HSE06 run on tetragonal K3OBr(100) surface [P4/mbm], film thickness 10.9 Å finished: calculated electronic band gap = 1.6 eV
HSE06 run on monoclinic pentavanadium octasulfide [C2/m] finished: calculated electronic band gap = 0.8 eV
HSE06 run on monoclinic Y4Co3NiSn2 [Cm] finished: calculated electronic band gap = 0.0 eV
HSE06 run on Mg2PbMnO6 [R3] finished: calculated electronic band gap = 2.7 eV